Computed values

beryllium monoxide in No. 223
functional: DFT-r2SCAN
average partial charge on beryllium by Bader partitioning: 1.76 e
average partial charge on oxygen by Bader partitioning: -1.76 e